Computed values

Calculations on a Sn-for-Sc substitution (Sn_Sc) in Sc2SrO4 (Fd-3m) (1 out of 8) with DFT-HSE06 yield a substitution energy of 7.06 eV. With DFT (LDA), we obtain for a Sn-for-Al substitution (Sn_Al) in NiAs-type AlP (P63/mmc) (1 out of 36) (remark: doubtful: it includes the strain energy of another functional's geometry) a substitution energy of 1.55 eV. With OFR2, we obtain for a Sn-for-Pb substitution (Sn_Pb) in PbO2 (Pnma) (1 out of 8) (remark: doubtful: it includes the strain energy of another functional's geometry) a substitution energy of -2.02 eV. With DFT-HSE06, we obtain for a Sn-for-Pd substitution (Sn_Pd) (site 1 of 2) in D022 Pd3Nb (1 out of 27) a substitution energy of 0.17 eV. Calculations on an Ag-for-Au substitution (Ag_Au) in Au2RhSr8 (C2/m) (1 out of 6) with PET-MAD-S 1.6 (machine-learned potential) yield a substitution energy of 1.23 eV. Calculations on Bi substituting for Te in InGa3TeSe3 (P3m1) (1 in 4) with r²SCAN+rVV10 (remark: doubtful: it includes the strain energy of another functional's geometry) yield a substitution energy of 1.49 eV. Calculations on Li substituting for Cu in NbRh2Cu (P4/mmm) (1 in 8) with DFT-PBEsol yield a substitution energy of 0.18 eV. Calculations on a Cs-for-Ba substitution (Cs_Ba) in BaI2O6 (C2/c) (1 out of 4) with DFT-PBEsol yield a substitution energy of 5.34 eV. Calculations on Hg substituting for Au in AuCoS2 (P2/c) (1 in 8) with PET-MAD-S 1.6+D3(BJ) (machine-learned potential) yield a substitution energy of 0.11 eV. Calculations on a Co-for-Pt substitution (Co_Pt) in Al3CuNi3Pt (P4mm) (1 out of 4) with DFT (LDA) (remark: doubtful: it includes the strain energy of another functional's geometry) yield a substitution energy of 0.97 eV. With vdW-DF2, we obtain for a Ga-for-Zn substitution (Ga_Zn) in ZnBeSi2P4 (I-4) (1 out of 4) a substitution energy of 1.18 eV. With AM05, we obtain for a Ga-for-Si substitution (Ga_Si) in ZnSrSi (P63/mmc) (1 out of 8) (remark: doubtful: it includes the strain energy of another functional's geometry) a substitution energy of 0.43 eV. Calculations on Zn substituting for Ni (4-fold site) in AuNi5Te8 (I-4m2) (1 in 10) with DFT-r2SCAN yield a substitution energy of -0.18 eV. With DFT-PBEsol, we obtain for an As-for-Se substitution (As_Se) (site 2 of 3) in ordered Mg0.125Cd0.875Se0.75Te0.25 (C2) (1 out of 18) a substitution energy of 2.19 eV. With r²SCAN+rVV10, we obtain for a Ni-for-Au substitution (Ni_Au) in Au2Pd9Mn (P4/mmm) (1 out of 8) (remark: doubtful: it includes the strain energy of another functional's geometry) a substitution energy of 0.44 eV. Calculations on a Sn-for-In substitution (Sn_In) (site 4 of 6) in AlIn6Sb7 (Cm) (1 out of 18) with BEEF-vdW (remark: doubtful: it includes the strain energy of another functional's geometry) yield a substitution energy of 0.52 eV. Calculations on a Ta-for-Zr substitution (Ta_Zr) in ordered Zr0.5Ti0.5MoSi2 (Pmm2) (1 out of 4) with DFT-PBEsol yield a substitution energy of 0.13 eV. Calculations on a Sc-for-Nb substitution (Sc_Nb) in Mo3Nb2Hf (P4/mmm) (1 out of 8) with DFT-r2SCAN yield a substitution energy of 1.21 eV. Calculations on Be substituting for Al in MnAl (Pm-3m) (1 in 16) with r²SCAN-L (remark: doubtful: it includes the strain energy of another functional's geometry) yield a substitution energy of 0.46 eV. Calculations on a Zr-for-Sc substitution (Zr_Sc) in PtRh2Sc (P4/mmm) (1 out of 8) with DFT-HSE06 (remark: doubtful: it includes the strain energy of another functional's geometry) yield a substitution energy of -0.39 eV. With AM05, we obtain for Mn substituting for Co in CoPdP (P4/nmm) (1 in 8) (remark: doubtful: it includes the strain energy of another functional's geometry) a substitution energy of 0.43 eV. With vdW-DF2, we obtain for a C-for-Ge substitution (C_Ge) (site 5 of 5) in Sn3Ge5Si4 (Cm) (1 out of 15) (remark: doubtful: it includes the strain energy of another functional's geometry) a substitution energy of 1.98 eV. With DFT-PBEsol, we obtain for Cd substituting for Ni in ilmenite NiTiO3 (R-3) (1 in 8) (remark: not the ground state) a substitution energy of -0.53 eV. With r²SCAN+D3(BJ), we obtain for a Cu-for-Zn substitution (Cu_Zn) in ZnMgSr (P-6m2) (1 out of 12) (remark: doubtful) a substitution energy of 0.53 eV.